Crystal  Symmetry  Functional  Result
As2 Ca1 F12  P4̄m2  r²SCAN+rVV10  first-neighbor distance r(As–F) 1.68 angstrom; first-neighbor distance r(Ca–F) 2.53 angstrom
B1 O3 Sb1 Sr3  P6₃/mmc  r2SCAN meta-GGA  first-neighbor distance r(B–O) 1.38 angstrom; first-neighbor distance r(Sr–O) 2.55 angstrom; first-neighbor distance r(Sr–Sb) 3.42 angstrom
Co1 F4 Zn1  P2₁/c  r²SCAN+U  first-neighbor distance r(Co–F) 2.02 angstrom; first-neighbor distance r(Zn–F) 2.02 angstrom
O3 Sn1 Ta1  C2  r2SCAN meta-GGA  first-neighbor distance r(Ta–O) 1.92 angstrom; first-neighbor distance r(Sn–O) 2.29 angstrom